Computed values

r²SCAN run on Ca2Mg3Au2 [C2/m] finished: lightness in the CIE L*a*b* color space = 88, CIELAB a* = -1, CIELAB yellow-blue coordinate b* = 2, CIE 1976 a,b chroma = 3
r²SCAN run on TaVMoRu [P4mm] finished: lightness in the CIE L*a*b* color space = 83, CIELAB a* = 0.00, CIELAB yellow-blue coordinate b* = 2, CIE 1976 a,b chroma = 2